With UppASD on a fit to orders in HSE06, we obtain for BaTmFe2O5 (Pmma) (couplings: orders-hse06, transition: Néel, kelvin: 300) a frequency of the highest magnons at 300 K of 15.9 THz, a width of the highest magnons' line at 300 K of 1.4 THz and a Néel temperature that the spin dynamics takes of 581 K.
With UppASD on a fit to orders in HSE06, we obtain for CoF3 (I4/mcm) (couplings: orders-hse06, transition: Néel, kelvin: 300) a frequency of the highest magnons at 300 K of 19.0 THz, a width of the highest magnons' line at 300 K of 1.4 THz and a Néel temperature that the spin dynamics takes of 724 K.
With UppASD on a fit to orders in HSE06, we obtain for RbAgFeF$_{6}$ (Pnma, no. 62) (couplings: orders-hse06, transition: Néel, kelvin: 300) a frequency of the highest magnons at 300 K of 76.3 THz, a width of the highest magnons' line at 300 K of 5.8 THz and a Néel temperature that the spin dynamics takes of 684 K.
Calculations on Mn$_{2}$BeAs$_{2}$ (P4$_{2}$/nmc, no. 137) (couplings: orders-hse06, transition: Néel, kelvin: 300) with UppASD on a fit to orders in HSE06 yield a frequency of the highest magnons at 300 K of 31.1 THz, a width of the highest magnons' line at 300 K of 3.0 THz and a Néel temperature that the spin dynamics takes of 536 K.
Calculations on Fe11O16 (Imma) (couplings: orders-hse06, transition: Néel, kelvin: 300) with UppASD on a fit to orders in HSE06 yield a frequency of the highest magnons at 300 K of 34.8 THz, a width of the highest magnons' line at 300 K of 1.9 THz and a Néel temperature that the spin dynamics takes of 1057 K.
With UppASD on a fit to orders in HSE06, we obtain for SrFe4O7 (P-31c) (couplings: orders-hse06, transition: Néel, kelvin: 300) a frequency of the highest magnons at 300 K of 28.3 THz, a width of the highest magnons' line at 300 K of 1.3 THz and a Néel temperature that the spin dynamics takes of 1043 K.